First-principles data

- LiVO2 [R-3m], (11-20) surface, 8.3 Å film: PET-MAD-S 1.6 (machine-learned potential) E_surf 1.28 J m⁻²
- (0001) beta-Si3N4 surface, 7.3 Å thin film: RPBE (remark: doubtful: it includes the strain energy of another functional's geometry) E_surf 2.64 J m⁻² [measured: Si3N4 (phase not stated): mean surface energy 1.8 J/m² (powder, clean, not oxidised)]